Computed values

| Formula | Space group | Theory | Remark | ΔE$_{mix}$ vs. I$\bar{4}$2d CuGaTe$_{2}$ and I$\bar{4}$2d CuAlTe$_{2}$ [meV per atom] |
|---|---|---|---|---|
| Cu4AlGa3Te8 | C2 | HSE06 hybrid DFT | doubtful: it includes the strain energy of another functional's geometry | 0.207 |